Formula & Space group & System & Method & Remark & Energy relative to the I41/amd phase [meV atom⁻¹] \\
\hline
scheelite-type YVO4 & I41/a & - & DFT (PBEsol) & - & 25.16 \\
strontium disilicide & #194 & - & r2SCAN meta-GGA & - & 28.14 \\
scandium vanadate & #13 & - & TPSS & doubtful: it includes the strain energy of another functional's geometry & 33.33 \\
lanthanum vanadate & #88 & initial space group C2/c & vdW-DF2 & - & 15.91 \\
lutetium orthovanadate & #63 & - & DFT (PBEsol) & - & 75.47 \\